Li₁₁TiP₅ (space group Cm)
functional: HSE06
calculated band gap: 1.25 eV

ReH6Cl12 (space group P-1)
functional: r2SCAN+rVV10
calculated band gap: 0.16 eV

Ag₂MnSnTe₄ (space group I4̄2m)
functional: HSE06
calculated band gap: 0.77 eV

Sr11InP9 (space group Iba2)
functional: HSE06
calculated band gap: 2.02 eV

LiSc₂RuO₆ (space group P2₁/c)
functional: HSE06
calculated band gap: 2.61 eV

Sr₃W₂O₉ (space group R3̄c)
functional: r2SCAN
calculated band gap: 3.86 eV

Ra2GdMoO6 (space group I4/mmm)
functional: r2SCAN+U
calculated band gap: 0.82 eV

K₂NpBr₂Cl₄ (space group C2/m)
functional: HSE06
calculated band gap: 3.39 eV